{"compound": "Al1 Ga1 In2 S3 Se3", "space_group": "P1", "method": "PBE+D4+SOC", "energy of formation [eV/atom]": -0.66}
{"compound": "Au2 K1 Rb1", "space_group": "Fm-3m", "method": "PBE+D3", "energy of formation [eV/atom]": -0.15}
{"compound": "Ge1 N4 Si2", "space_group": "P2_1/m", "method": "PBE+D3(BJ)", "remark": "doubtful: it includes the strain energy of another functional's geometry", "energy of formation [eV/atom]": -0.82}
{"compound": "Ge3 Sn1", "space_group": "P3m1", "method": "PBEsol", "energy of formation [eV/atom]": 0.06}
{"compound": "Ga5 In1 N6", "space_group": "Cm", "method": "PET-MAD-S 1.6 (machine-learned potential)", "energy of formation [eV/atom]": -0.55}
{"compound": "Ge1 Sb2 Sn1 Te5", "space_group": "Cm", "method": "r2SCAN", "remark": "doubtful: it includes the strain energy of another functional's geometry", "energy of formation [eV/atom]": -0.09}
{"compound": "WSTe", "space_group": "Pm", "system": "sheet, 1 layer", "method": "PET-MAD-S 1.6 (machine-learned potential)", "remark": "doubtful: it includes the strain energy of another functional's geometry", "energy of formation [eV/atom]": -0.40}
{"compound": "Sb2STe2", "space_group": "C2/m", "method": "LDA", "remark": "doubtful: it includes the strain energy of another functional's geometry", "energy of formation [eV/atom]": -0.17}